Calculated properties

* CoPt3Ni4 in P4/mmm, Fe at the Pt position (Fe_{Pt}) (site 1 of 2), with 16.7% iron: DFT-PBEsol lattice parameter a 2.620 Å, length of lattice vector c 14.07 Å, average of the 12 shortest interatomic distances from the doping site 2.571 Å, volumetric strain based on volume per atom -1.799 %